First-principles data

copper indium aluminum telluride Cu₂InAlTe₄ [I-42m] / DFT-HSE06 / calculated band gap 1.19 eV
Cd₂SSe [P-4m2] / GW (G₀W₀@r2SCAN) / calculated band gap 2.02 eV
C10H10N2O3 [P21] / DFT-HSE06 / calculated band gap 4.64 eV
intermetallic Hf₂Rh₃Ir₃ [Pmmm] / DFT-r2SCAN / calculated band gap 0.00 eV
mercury cadmium telluride HgCdTe₂ [R3m] / DFT-HSE06 / calculated band gap 0.59 eV
C₁₈H₂₀ [P2₁/c] / DFT-HSE06 / calculated band gap 5.29 eV
vanadium selenide V₅Se₈ [C2/m] / DFT-HSE06 / calculated band gap 0.14 eV
potassium pentaselenide [P2₁2₁2₁] / DFT-HSE06 / calculated band gap 1.59 eV
cesium cadmium palladium fluoride CsCdPdF₅ [Imma] / DFT-HSE06 / calculated band gap 3.08 eV
Cu₂GdO₂PrS₂ [P4mm] / DFT-HSE06 (remark: 4f levels left out) / calculated band gap 2.79 eV
intermetallic ScRh₄ZnAl₂ [P4/mmm] / DFT-r2SCAN / calculated band gap 0.00 eV
LaNiScS3 [P21/m] / DFT-HSE06 / calculated band gap 0.00 eV
Zr4SnC2Sb [P-6m2] / DFT-r2SCAN / calculated band gap 0.00 eV
strontium scandate [Cmcm] / DFT-HSE06 / calculated band gap 4.47 eV
thallium protactinium selenide Tl₂Pa₂Se₅ [Cmce] / DFT-HSE06 / calculated band gap 1.23 eV
intermetallic Cr₂Ni₆Pt [C2/m] / DFT-r2SCAN / calculated band gap 0.00 eV
AsF₉OS [Pnma] / DFT-HSE06 / calculated band gap 7.33 eV
calcium tin phosphide Ca₂SnP [Cmcm] / r2SCAN+rVV10 / calculated band gap 0.00 eV
radium actinium copper telluride RaAcCuTe₃ [Cmcm] / r2SCAN+rVV10 / calculated band gap 1.23 eV
intermetallic SrGa₄ [I4/mmm] / DFT-r2SCAN / calculated band gap 0.00 eV
Tl2TiI2Cl4 [I4/mmm] / DFT-HSE06 / calculated band gap 1.94 eV
Bi2Ge2Se5 [P-3m1] / GW (G₀W₀@r2SCAN) / calculated band gap 0.83 eV
potassium calcium cerium fluoride K₂CaCeF₈ [I-4m2] / DFT-HSE06 / calculated band gap 4.66 eV
Nb3PTe3 [P63/m] / DFT-HSE06 / calculated band gap 0.00 eV
CuGa₂O₁₀Se₃ [Pmna] / DFT-r2SCAN / calculated band gap 0.85 eV
Cr₂Li₂N₈OSr₆ [P-1] / DFT-HSE06 / calculated band gap 2.76 eV
BCaGaO₄ [Ccc2] / DFT-HSE06 / calculated band gap 5.86 eV
C13H9ClO2 [P-1] / DFT-HSE06 / calculated band gap 4.40 eV
PdSn4P2 [P2/m] / DFT-HSE06 / calculated band gap 0.00 eV
bismuth molybdenum oxide Bi₆MoO₁₂ [R-3] / GW (G₀W₀@r2SCAN) / calculated band gap 2.85 eV
F₆H₂Mn [C2/c] / DFT-HSE06 / calculated band gap 4.46 eV
BaSrSn2Bi [Imm2] / r2SCAN+rVV10 / calculated band gap 0.00 eV